First-principles data

formula; case; functional; total spin-up minus spin-down population of the B atoms [electrons]; total spin-up minus spin-down population of the N atoms [electrons]; total spin-up minus spin-down population of the O atoms [electrons]
c-boron nitride; O–vacancy complex (O(N)–V(B)), net charge -1, electron spin 1/2, roughly Cs local symmetry; HSE; -0.02; 1.02; 0.00